Calculated properties

* W diffusion along the symmetric tilt grain boundary of hcp Ru with boundary plane (11-21) and tilt axis [1-100]: DFT (PBEsol) (remark: the same calculation in r2SCAN missed its lab check) segregation energy, E_seg, with respect to the most stable bulk site in Ru (negative for attraction) -0.17 eV
* AbC BcA-stacked parallel bilayer of CdI₂-structured ZnCl₂ on PtS₂, site order bottom to top, uppercase = anion, coherently strained layers: HSE06-D3(BJ) on r2SCAN+rVV10 geometries (remark: not checked against measurements) ΔV (top vacuum − bottom vacuum) 101.6 mV
* two-layer MoSSe stack with atomic planes S, Mo, Se, Se, Mo, S from bottom to top, under interlayer sliding from AbA BcB into AbA CaC stacking, +2% equibiaxial strain, bottom-up stacking notation, uppercase anions: DFT-LDA (remark: not checked against measurements) shear domain wall energy (Frenkel-Kontorova model) 0.987 eV/nm, tensile domain-wall energy per unit length in the FK model 1.588 eV/nm, tensile DW width (FK model) 5.42 nm
* CH₃CH₂CH₂N(CH₃)CH₃ adsorbed on θ-CuAl₂(101) (Al/Cu-terminated): rev-vdW-DF2 change in zero-point energy upon adsorption 0.05 eV, net atoms-in-molecules (AIM) charge of the adsorbate -0.14 e, ΔΦ upon adsorption (1 adsorbate per 1.41 nm²) -0.95 eV, highest harmonic wavenumber of the adsorbate 3042 cm⁻¹
* the gas-phase ligand exchange Ru(acac)2(CO)2 + AlH3 → RuH(acac)(CO)2 + AlH2(acac), acac: acetylacetonate: ωB97M-V//ωB97X-D3(BJ) (ωB97X-V for some structures) Eckart tunneling correction factor for the highest transition state at 100 °C 1, Eckart tunneling correction factor for the highest transition state at 200 °C 1, Eckart tunneling correction factor for the highest transition state at 300 °C 1, Eckart tunneling correction factor for the highest transition state at 400 °C 1
* reaction SiHCl₃* → SiHCl₂* + Cl* on Ru/Si-terminated CsCl-type RuSi(110) precovered with 7.2 Cl per nm², 0.97 nm² of surface per periodic cell: harmonic transition-state theory on RPBE//rev-vdW-DF2 (remark: the surface itself rearranges; the layer rearranges into a higher form than its reference, and a lower one may exist; DFT didn't follow the whole path) base-10 logarithm of the reaction probability per incident gas molecule at 300 °C, if not blocked by the layer -31.1
* anatase TiO₂ with 3 B_Ti + 1 B_i per 12 f.u., lowest in energy of the arrangements tried, relaxed to σij = 0, P1 space group, ideal anatase frame with a ≤ b, one domain, fixed-strain response at 0 K: r2SCAN+rVV10 with PBEsol's Born charges and ε∞ (remark: this method missed its lab check) directionally averaged static relative permittivity εr 22.4, εs along a 24.9, b-axis static k value 26.1, c-axis static dielectric constant 16.4
* single Pd atom adsorbed on monolayer 1T-PtS₂: r2SCAN+rVV10 nearest S neighbor distance in the transition-state geometry of the most favorable hop 2.31 Å, height above the topmost atom of the clean surface at the saddle point of the lowest-barrier hop 1.50 Å, Bader charge at the saddle point of the lowest-barrier hop 0.23 e, abs(μ_spin) on the adatom (Hirshfeld, easiest-hop saddle) 0.00 μ_B
* amorphous InGaZnO₄ with an amorphous Al₂O₃ overlayer, Zn atom (bonded to 4 O at 1.96 to 2.02 Å; 2.5 Å from the defect's centre; 3.9 Å into the amorphous InGaZnO4 from the interface) at an O vacancy with added H (charge +3; 1.6 Å into the amorphous InGaZnO4 from the interface) in a stack: hybrid DFT (HSE06) (remark: one small model of the interface; includes a wider rearrangement of the stack; an unsure alignment; atoms move off their sites; the passivant doesn't stay bonded at the defect) ground-state IAO charge of Zn 1.52 e
* Zr diffusion in bulk Mo: RPBE (remark: the same calculation in r2SCAN missed its lab check) ΔE_sub of Zr relative to the most stable Zr state there 0.00 eV, energy of the Zr–vacancy complex on Mo sites above the most stable Zr configuration there 2.60 eV
* cubic diamond (carbon), Mg–H defect pair (Mg(C)–Hᵢ), charge 0, spin 1/2, about Cs symmetry, nucleus: C with 3 C at 1.46 to 1.53 Å and 1 Mg at 1.80 Å, with the most spin, mean of 2 alike: hybrid DFT (HSE06) carbon-13 contact hyperfine coupling 46.6 MHz, axial component b of the carbon-13 hyperfine tensor (A∥ = a + 2b) 39.2 MHz, site spin magnetisation (Voronoi-cell integration) 0.314 electrons, s-projected spin magnetization within the atom's PAW sphere 0.013 electrons, p-projected spin magnetization within the atom's PAW sphere 0.210 electrons
* tin monoxide (SnO) (P4/nmm), litharge structure, in tension along [001], other stresses relaxed: r2SCAN+rVV10 transverse strain ε_[100] under an applied tensile strain of 1% -0.1 %, transverse strain ε_[100] under an applied tensile strain of 2.5% -0.2 %, transverse strain ε_[100] under an applied tensile strain of 5% -0.3 %, transverse strain ε_[100] under an applied tensile strain of 5.6% -0.3 %, transverse strain ε_[100] under an applied tensile strain of 6.2% -0.4 %, transverse strain ε_[100] under an applied tensile strain of 7.5% -0.4 %
* alpha-quartz SiO2 (P3221), Ga on Si's site next to Mg on Si's site, charge 0, spin 1/2, about C1 symmetry, nucleus: O with 1 O at 1.33 Å and 1 Mg at 2.13 Å, part of the defect and with the most spin: r2SCAN on HSE06 geometries eQV_zz/h at the ¹⁷O nucleus 17.8 MHz, site spin magnetisation (Voronoi-cell integration) 0.644 electrons
* reaction Al(N(CH3)2)3* + ZrCpCl3* → Al(N(CH3)2)3Cl* + ZrCpCl2* on Al-terminated D023-ZrAl3(110): r2SCAN+rVV10//rev-vdW-DF2 (remark: the same calculation in rev-vdW-DF2 missed its lab check) activation energy Ea (reference: reactants adsorbed separately) 1.21 eV
* reaction Hf(cyclo[CCHCHCHCH])(CH3)2(Cp)* → Hf(CH3)2(Cp)* + cyclo[CCHCHCHCH]* on Si-terminated HfSi(210) (axes b < c < a): r2SCAN+rVV10//rev-vdW-DF2 (remark: this method puts whole depositions too far uphill; an adsorbate's ring lies on the surface, and has nearly left its metal) ΔEr (each adsorbed species calculated separately) -0.71 eV
* fluorinated m-HfO₂(-111) at a coverage of 18.3 F atoms nm⁻², surface Hf atom (bonded to 4 F and 4 O; 2.2 Å below the adsorbate-free surface's top heavy atom; one of 2 alike) beside intact adsorbed TiCl4, surface coverage 0.76 nm⁻²: r2SCAN+rVV10 (remark: the surface is metastable, as it has a lower form; partly dissociated, with a bond stretched by over 18%; a bond of the surface opens) d_min(Hf–F) 1.91 Å, longest Hf–F bond length 2.24 Å, d_min(Hf–O) 2.10 Å, longest Hf–O bond length 2.29 Å
* bixbyite scandia, Mg–N defect pair (MgSc–NO), defect charge +1, C1 point symmetry: DFT (r2SCAN) N–O bond length at the defect 1.406 Å, average Mg–O bond length over 4 bonds to the defect Mg 2.048 Å, total spin magnetic moment 1 μ_B
* hydroxylated bixbyite In₂O₃(111) surface with 3.4 bridging OH groups per nm², surface In atom (bonded to 5 O, and to N of the adsorbate; 1.6 Å below the adsorbate-free surface's top heavy atom) beside the adsorbed product of the step O-H* + ZrCp(NMe2)3 → O-Zr(C5H5)(NMe2)2* + HNMe2, surface coverage 0.56 nm⁻²: PBEsol ΔSCF on r2SCAN+rVV10 geometries (remark: its lab check passed, but had no case like this; the product may have lower forms) In 3d5/2 binding energy shift relative to the substrate peak 0.17 eV
* elementary step CHCHCCHCC* + * → CCHCC* + C₂H₂* on Ir(100): rev-vdW-DF2 (remark: this method missed its lab check) forward activation barrier from the adsorbed reactant 1.30 eV
* gas-phase oxidative addition Rh(EtCp) + CH4 → RhH(EtCp)(CH3): ωB97M-V//ωB97X-D3(BJ) (remark: this method missed its lab check on transition metals' reaction enthalpies) enthalpy of reaction at 298 K -52.8 kJ/mol, ΔrG(100 °C, 1 bar) 6.0 kJ/mol, ΔrG(200 °C, 1 bar) 21.7 kJ/mol, ΔrG(300 °C, 1 bar) 37.1 kJ/mol, ΔrG(400 °C, 1 bar) 52.3 kJ/mol
* AlI₃ on Al/Sc-terminated Al₃Sc(111) with preadsorbed acac (2.5 nm⁻²), 2.03 nm² cell, acac: acetylacetonate: rev-vdW-DF2 (remark: the layer rearranges into a higher form than its reference, and a lower one may exist; an adsorbed state may be short-lived) shortest Al_ads–Al_surf distance 2.62 Å, minimum bond length from adsorbed-species iodine to surface scandium 3.07 Å, largest Al-I bond length inside the adsorbate 2.84 Å
* amorphous gallium-zinc oxide (2:1 Ga:Zn), H atom (of a hydroxyl; nearest O at 0.996 and 1.71 Å; its O has Ga at 1.85 Å (which has 4 O), Ga at 1.90 Å (4 O)) at interstitial H (charge -1; as a hydroxyl; nearest metals Ga at 2.4 Å, Ga at 2.4 Å, Ga at 2.6 Å, Ga at 2.9 Å and Ga at 3.0 Å): LAK on r2SCAN geometries (remark: such values missed their lab check, which had only other elements; a learned potential made the glass; metals trap two of the electrons; includes a lasting rearrangement of the glass) ²H quadrupolar coupling constant (C_Q) 0.198 MHz, EFG asymmetry parameter η 0.12
* gaseous Zn(OH)2, name: dihydroxozinc: binary-encounter-Bethe (BEB) theory on G0W0 levels//ωB97X-D3(BJ) (remark: this method missed its lab check) peak total electron-impact ionisation cross-section 7.04 Å²
* Al-doped polar orthorhombic Hf₀.₂₅Zr₀.₇₅O₂ (Pca2₁) with Al on 6.25% of cation sites and charge-compensating vacancies on 1.56% of O sites, at zero stress, single quasirandom Zr₂₃Hf₇Al₂O₆₃ supercell without domain walls, tensor axes: 1 long axis, 3 along P (P = 0 in fluorite): r2SCAN+rVV10 (remark: functionals disagree widely) clamped-ion contribution to the piezoelectric constant e33 0.55 C/m2, e33^int -1.92 C/m2